DFT results

Hg3ZnS4 in I-42m
functional: a fit to the RPA's screening (on r²SCAN's bands)
inverse range of the screening: 1.21 Å⁻¹

ordered LiSrSb0.75As0.25 in No. 6
functional: a fit to the RPA's screening (on r²SCAN's bands)
inverse range of the screening: 1.15 Å⁻¹

SrCa2Sn3Te6 in P-3m1
functional: a fit to the RPA's screening (on r²SCAN's bands)
inverse range of the screening: 1.18 Å⁻¹

N3H12CsSn4F12 in No. 1
functional: a fit to the RPA's screening (on r²SCAN's bands)
inverse range of the screening: 1.24 Å⁻¹

Ga2Y2SrO5S2 in No. 139
functional: a fit to the RPA's screening (on r²SCAN's bands)
inverse range of the screening: 1.42 Å⁻¹

LiGaO2 in Pnma
functional: a fit to the RPA's screening (on r²SCAN's bands)
inverse range of the screening: 1.38 Å⁻¹

In2PbSrGe8N14 in No. 143
functional: a fit to the RPA's screening (on r²SCAN's bands)
inverse range of the screening: 1.39 Å⁻¹

vanadyl arsenate in No. 85
functional: a fit to the RPA's screening (on r²SCAN's bands)
inverse range of the screening: 1.37 Å⁻¹

Ca2Si in Fm-3m
functional: a fit to the RPA's screening (on r²SCAN's bands)
inverse range of the screening: 1.12 Å⁻¹

Rb4Sr2ZrNbO7N in Pc
functional: a fit to the RPA's screening (on r²SCAN's bands)
inverse range of the screening: 1.36 Å⁻¹

ordered CuGaTe0.5Se1.5 in No. 5
functional: a fit to the RPA's screening (on r²SCAN's bands)
inverse range of the screening: 1.21 Å⁻¹

Hf3CO4 in No. 166
functional: a fit to the RPA's screening (on r²SCAN's bands)
inverse range of the screening: 1.49 Å⁻¹

cadmium telluride in No. 181
functional: a fit to the RPA's screening (on r²SCAN's bands)
inverse range of the screening: 1.17 Å⁻¹

Ag4HgGe2S7 in Cc
functional: a fit to the RPA's screening (on r²SCAN's bands)
inverse range of the screening: 1.25 Å⁻¹

Sc2IF5 in No. 127
functional: a fit to the RPA's screening (on r²SCAN's bands)
inverse range of the screening: 1.21 Å⁻¹

Mg2Hg8SeS9 in C2
functional: a fit to the RPA's screening (on r²SCAN's bands)
inverse range of the screening: 1.26 Å⁻¹